Computed values

In3AlO6 (#148) was studied in PBEsol, with HSE06's band energies, where its acoustic phonons' share of the holes' resistance, to the nearest 5% equals 10 %, its momentum relaxation time of holes equals 6 fs, its hole mobility along c, where the crystal is tetragonal, trigonal or hexagonal equals 3 cm²/(V s), its hole mobility from full matrix elements, along the best axis equals 3 cm²/(V s), its size of the Seebeck coefficient with 10¹⁸ holes per cm³, by that model equals 730 μV/K and its holes' density-of-states mass on HSE06's bands equals 11.70 mₑ.
Al5As3Se3 (#25) was studied in PBEsol, with HSE06's band energies, where its acoustic phonons' share of the holes' resistance, to the nearest 5% equals 5 %, its momentum relaxation time of holes equals 5 fs, its hole mobility from full matrix elements, along the best axis equals 22 cm²/(V s), its size of the Seebeck coefficient with 10¹⁸ holes per cm³, by that model equals 530 μV/K, its holes' density-of-states mass on HSE06's bands equals 2.31 mₑ and its weighted hole mobility equals 31 cm²/(V s).
Zn2SnS4 (#82) (carriers: holes) was studied in PBEsol, with HSE06's band energies, where its acoustic phonons' share of the holes' resistance, to the nearest 5% equals 5 % and its holes' density-of-states mass on HSE06's bands equals 1.27 mₑ.
Cd3BeTe4 (#215) was studied in PBEsol, with HSE06's band energies, where its acoustic phonons' share of the holes' resistance, to the nearest 5% equals 10 %, its momentum relaxation time of holes equals 29 fs, its hole mobility from full matrix elements, along the best axis equals 71 cm²/(V s), its size of the Seebeck coefficient with 10¹⁸ holes per cm³, by that model equals 480 μV/K, its holes' density-of-states mass on HSE06's bands equals 1.11 mₑ and its weighted hole mobility equals 84 cm²/(V s).